We ran GGA-PBEsol on O₆SnSr₂Ti (space group Fm-3m) (+3% uniaxial deformation along [110], cell otherwise fixed) and found that its hole mass (harmonic mean over directions) is 1.134 m_e, its energy relative to the unstrained cell is 9.628 meV/atom and its uniaxial stress, positive in tension is 8.316 GPa.

When bulk Janus 3R-MoSSe is calculated with PBE+D3(BJ), the hole mass (harmonic mean over directions) is 0.773 m_e.

When ordered W₀.₅Mo₀.₅O₃ (space group P4/n) is calculated with revPBE (remark: doubtful), the hole mass (harmonic mean over directions) is 3.096 m_e.

When Br₃Li₆N (space group I4/m) is calculated with GGA-PBE, the hole mass (harmonic mean over directions) is 2.384 m_e.

When ordered Cd₀.₂₅Zn₀.₇₅Se (space group Amm2) is calculated with GGA-PBEsol, the hole mass (harmonic mean over directions) is 0.196 m_e.

When HfO₂ (space group P4₂/nmc) is calculated with DFT-LDA (remark: doubtful), the hole mass (harmonic mean over directions) is 1.257 m_e.

When hexagonal O₂SY₂ (under biaxial strain of +2% in the (11-20) plane) is calculated with GGA-PBE, the hole mass (harmonic mean over directions) is 0.919 m_e, the energy relative to the unstrained cell is 8.161 meV/atom and the mean in-plane stress, positive in tension is 3.981 GPa.

When ordered Ba₀.₅Ca₀.₅MgO₂ (space group P4/mmm) is calculated with GGA-PBE, the hole mass (harmonic mean over directions) is 0.951 m_e.

When ordered GaP₀.₅As₀.₅ (space group P3m1) (at the lattice parameters of Al₂PAs) is calculated with DFT-LDA, the hole mass (harmonic mean over directions) is 0.158 m_e.

We ran GGA-PBEsol on HfSi5C6 (space group P3m1) and found that its hole mass (harmonic mean over directions) is 0.775 m_e.

When ordered AlP₀.₇₅As₀.₂₅ (space group P-4m2) (under biaxial strain of +2.25% in the (001) plane) is calculated with LDA+SOC, the hole mass (harmonic mean over directions) is 0.291 m_e.

When β-Ge₃N₄ (+2.4% equibiaxial strain in (0001), other strain components zero) is calculated with PW91 (remark: doubtful), the hole mass (harmonic mean over directions) is 3.294 m_e.

We ran GGA-PBEsol on NbO₈Rb₃ (space group I-42m) (remark: doubtful) and found that its hole mass (harmonic mean over directions) is 3.810 m_e.

When zinc blende Si₀.₅Sn₀.₅ is calculated with MS2, the hole mass (harmonic mean over directions) is 0.141 m_e.

When ordered In₀.₈Ga₀.₂P (space group Imm2) (+3% uniaxial deformation along [001], cell otherwise fixed) is calculated with GGA-PBEsol, the hole mass (harmonic mean over directions) is 0.104 m_e, the energy relative to the unstrained cell is 6.589 meV/atom and the uniaxial stress, positive in tension is 2.922 GPa.

When Ga₃O₆Sc (space group R-3) (R-3 configuration, 50% heteroatomic pairs) is calculated with GGA-PBE (remark: doubtful), the hole mass (harmonic mean over directions) is 2.093 m_e.